When Mo₃Pt (No. 221) is calculated with PBEsol (remark: without LO-TO splitting), the ω_max(Γ) is 235 1/cm.
We ran PET-OMat-S+D3(BJ) (machine-learned potential) on HfSnSSe₃ (No. 156) (under an applied pressure of 4.5 GPa) (remark: without LO-TO splitting) and found that its ω_max(Γ) is 338 1/cm.
When LiBiO₃ (lithium bismuthate) (No. 148) (in the LiNbO₃ lattice) is calculated with PBE (remark: without LO-TO splitting), the ω_max(Γ) is 586 1/cm.
We ran PBE on GeSnO₃ (No. 38) (under an applied pressure of 5 GPa) (remark: without LO-TO splitting) and found that its ω_max(Γ) is 717 1/cm.
We ran MACE-MPA-0 (machine-learned potential) on Na₂TaNbO₆ (No. 123) (remark: without LO-TO splitting) and found that its ω_max(Γ) is 883 1/cm.
When ZrSiC2 (P3m1) is calculated with r2SCAN (remark: without LO-TO splitting), the ω_max(Γ) is 860 1/cm.
We ran GFN1-xTB (tight binding) on Ga₄P₂AsSb (No. 160) (remark: without LO-TO splitting) and found that its ω_max(Γ) is 329 1/cm.
We ran PBE on Hg₃S₂Se (No. 164) (remark: without LO-TO splitting) and found that its ω_max(Γ) is 190 1/cm.